Calculated properties

hafnium molybdenum carbide (Hf3MoC4) (R-3m, No. 166), (01-18) surface plane, outermost layer Hf3MoC4, subsurface Hf3MoC4 by r2SCAN => change in distance of the outermost Hf atoms from the slab midplane on relaxation -0.05 Å, change in distance of the outermost Mo atoms from the slab midplane on relaxation -0.29 Å
post-perovskite calcium tin oxide, (011) surface plane, outermost layer O, subsurface O and O by r2SCAN => change in distance of the outermost O atoms from the slab midplane on relaxation -0.14 Å
yttrium chromium sulfide (Y2CrS4) (Pca21, No. 29), (100) surface plane, outermost layer S, subsurface 2 S by r2SCAN => change in distance of the outermost S atoms from the slab midplane on relaxation -0.17 Å
LaAsS (Pnma, No. 62), (101) surface plane, outermost layer S (out of LaS), subsurface La (out of LaS) and 2 As by r2SCAN => change in distance of the outermost S atoms from the slab midplane on relaxation -0.11 Å
ScTiSbO6 (P-31c, No. 163), (0001) surface plane, outermost layer half a layer of Sc, subsurface 3 O by r2SCAN => change in distance of the outermost Sc atoms from the slab midplane on relaxation -1.54 Å
BaAg2 intermetallic (P6/mmm, No. 191), (0001) surface plane, outermost layer half a layer of Ba, subsurface 2 Ag by r2SCAN => change in distance of the outermost Ba atoms from the slab midplane on relaxation -0.30 Å
L21-Ni2TiAl, (110) surface plane, outermost layer Ni2TiAl, subsurface Ni2TiAl by r2SCAN => change in distance of the outermost Ni atoms from the slab midplane on relaxation -0.15 Å, change in distance of the outermost Ti atoms from the slab midplane on relaxation 0.05 Å, change in distance of the outermost Al atoms from the slab midplane on relaxation 0.01 Å
Sc2ZrCu intermetallic (P4/mmm, No. 123), (100) surface plane, outermost layer half a layer of Sc, subsurface ZrCu by r2SCAN => change in distance of the outermost Sc atoms from the slab midplane on relaxation -0.14 Å
yttrium titanium vanadium oxide (Y2TiVO6) (P21/c, No. 14), (010) surface plane, outermost layer O, subsurface O and Y by r2SCAN+U => change in distance of the outermost O atoms from the slab midplane on relaxation -0.26 Å
FeMo2S4 (C2/c), (10-1) surface, ending in 2 S over S by r2SCAN => change in distance of the outermost S atoms from the slab midplane on relaxation 0.01 Å
AgIn3As2S2 (P-4m2), (114) surface, ending in AgIn3As2S2 over AgIn3As2S2 by r2SCAN+rVV10 => change in distance of the outermost As atoms from the slab midplane on relaxation 0.30 Å, change in distance of the outermost Ag atoms from the slab midplane on relaxation -0.60 Å
TeSe2 (R-3m), (10-17) surface, ending in Se over Te by r2SCAN+rVV10 => change in distance of the outermost Se atoms from the slab midplane on relaxation -0.07 Å
cesium silver oxide (CsAgO) (I4/mmm, No. 139), (101) surface plane, outermost layer half a layer of Cs, subsurface O by r2SCAN+rVV10 => change in distance of the outermost Cs atoms from the slab midplane on relaxation -0.10 Å
zirconium zinc nitride (Zr2ZnN) (Cmcm, No. 63), (010) surface plane, outermost layer Zn, subsurface Zr by r2SCAN => change in distance of the outermost Zn atoms from the slab midplane on relaxation -0.06 Å
krauskopfite (BaSi2O4(OH)2·2H2O), (010) surface plane, outermost layer H (out of OH), subsurface O, H, O (out of OH) and H by r2SCAN => change in distance of the outermost H atoms from the slab midplane on relaxation 0.05 Å
Ba2BiSbO6 (R-3), (11-20) surface, ending in half a plane of O over O by r2SCAN => change in distance of the outermost O atoms from the slab midplane on relaxation -0.49 Å
tetragonal double perovskite Sr2GaSbO6, (101) surface plane, outermost layer half a layer of Ga, subsurface O by r2SCAN => change in distance of the outermost Ga atoms from the slab midplane on relaxation -0.65 Å
Sr(AsF6)F (P-1, No. 2), (001) surface plane, outermost layer F, subsurface F by r2SCAN => change in distance of the outermost F atoms from the slab midplane on relaxation -0.06 Å
ruthenium silicide (Ru2Si) (Pnma, No. 62), (210) surface plane, outermost layer Ru, subsurface Si, Ru and Ru by r2SCAN => change in distance of the outermost Ru atoms from the slab midplane on relaxation -0.24 Å
lanthanum indate (P63cm, No. 185), (11-20) surface plane, outermost layer InO2, subsurface La2O2 by r2SCAN => change in distance of the outermost O atoms from the slab midplane on relaxation -0.03 Å, change in distance of the outermost In atoms from the slab midplane on relaxation -0.31 Å
TaIr intermetallic (Pmma, No. 51), (101) surface plane, outermost layer Ir, subsurface Ta by r2SCAN => change in distance of the outermost Ir atoms from the slab midplane on relaxation -0.18 Å
rubidium gadolinium telluride (RbGdTe4) (P4/nbm, No. 125), (001) surface plane, outermost layer half a layer of Rb, subsurface 2 Te by r2SCAN+rVV10 (remark: The ionisation energy lies outside the usual range, so it may be wrong) => change in distance of the outermost Rb atoms from the slab midplane on relaxation -0.28 Å
LaNi2Sn2 (I4/mmm), (101) surface, ending in half a plane of La over Ni by r2SCAN => change in distance of the outermost La atoms from the slab midplane on relaxation -0.37 Å
Mg4VO5 (I4/m), (110) surface, ending in MgO over MgO and VO by r2SCAN+U => change in distance of the outermost Mg atoms from the slab midplane on relaxation -0.08 Å, change in distance of the outermost O atoms from the slab midplane on relaxation -0.01 Å